Computed values

Within DFT-PBE, Zr2TiO6 [P-3m1] is found to have an electron effective mass m* of 1.86 mₑ.
SnZnO3 [C2/m] was studied in DFT-PBEsol, where its electron effective mass m* equals 0.23 mₑ.